Calculated properties

When tetragonal ZrLaAs in P4/nmm, tetragonal is calculated with DFT (PBE), the density is 6.75 g/cm³, the energy above competing phases is 57 meV/atom, the cohesive energy is 5.45 eV/atom and the states at Fermi level is 0.81 per eV per atom.
When Rb2ZrF6 in P-3m1 is calculated with r2SCAN meta-GGA, the density is 4.03 g/cm³, the energy above competing phases is -12 meV/atom and the cohesive energy is 5.06 eV/atom.
We ran r²SCAN+rVV10 on Hg3SiO5 in P-1 and found that its density is 8.42 g/cm³ and its cohesive energy is 3.58 eV/atom.
When tetragonal Pd2LuCa in P4/mmm, tetragonal is calculated with r2SCAN meta-GGA, the density is 8.49 g/cm³, the energy above competing phases is -9 meV/atom, the cohesive energy is 4.49 eV/atom and the states at Fermi level is 0.51 per eV per atom.
When tetragonal Os4LaCsP4 in P4/mmm, tetragonal is calculated with DFT (PBE), the density is 9.20 g/cm³, the energy above competing phases is -1 meV/atom, the cohesive energy is 5.84 eV/atom and the states at Fermi level is 0.41 per eV per atom.
When MnP-type nickel monosilicide in Pnma, orthorhombic is calculated with r2SCAN meta-GGA, the density is 6.06 g/cm³, the energy above competing phases is -28 meV/atom, the cohesive energy is 5.14 eV/atom and the states at Fermi level is 0.25 per eV per atom. When it is measured, the density is 5.92 g/cm³ (orthorhombic, theoretical density).
We ran r2SCAN meta-GGA on Ba2YTaO6 in I4/m and found that its density is 7.05 g/cm³, its energy above competing phases is -85 meV/atom and its cohesive energy is 6.80 eV/atom.
We ran r2SCAN meta-GGA on orthorhombic Al20Mg2Ca in Cmcm, orthorhombic and found that its density is 2.60 g/cm³, its energy above competing phases is 44 meV/atom, its cohesive energy is 3.37 eV/atom and its states at Fermi level is 0.38 per eV per atom.
When α-sodium trioxovanadate(V) in C2/c, monoclinic is calculated with r2SCAN meta-GGA, the density is 2.92 g/cm³, the energy above competing phases is -45 meV/atom and the cohesive energy is 5.36 eV/atom. As measured, it has a density of 2.91 g/cm³ (α, monoclinic, single crystal, calculated from measured cell, X-ray density).
When trigonal ZrGaSbO6 in P312, trigonal is calculated with r2SCAN meta-GGA, the density is 6.14 g/cm³, the energy above competing phases is 43 meV/atom and the cohesive energy is 5.53 eV/atom.
When tetragonal ThSiO4 (thorium orthosilicate) in I41/amd, tetragonal is calculated with r2SCAN meta-GGA, the density is 6.65 g/cm³, the energy above competing phases is -19 meV/atom and the cohesive energy is 7.29 eV/atom. Measurements on it find a density of 6.7 g/cm³ (thorite).
We ran r2SCAN meta-GGA on MgBi2 in Cmce (no spin) and found that its density is 7.63 g/cm³, its cohesive energy is 2.12 eV/atom and its states at Fermi level is 0.439 per eV per atom.